Computed values

compound; symmetry; case; theory; calculated direct band gap [eV]
Sb2SeTe2; -; 2D form, biaxially strained in plane by +3.6%; LDA; 0.781
AlAsInP; P3m1; cell parameters taken from InGaPAs; GGA-PBEsol; 1.175
Cs2Ag2TiSe4; P42/mcm; -; LDA; 1.583
Ge3Si5; P3m1; +1.12% shear strain between [1-100] and [0001]; PBE0; 2.028
AsAuF4; Cmmm; -; rev-vdW-DF2; 0.982
carbon dioxide (CO2); C2; (001) plane strained biaxially by -4.5%; PBE+D3; 7.950
Al2GaInN4; P3m1; (0001) plane strained biaxially by +1%; HSEsol; 2.297
LiBaScTeO6; F-43m; -; r²SCAN; 1.828
Li2O6TeZr; R3; -; r²SCAN; 4.077
Cd3Mg5S8; P-4; -; GGA-PBEsol; 2.363
Ag6CrGeS8; Pm; +2% biaxial strain parallel to (010), zero out-of-plane strain; LDA; 0.505
Hg3Zn3S5Se; P3m1; -; LAK; 0.294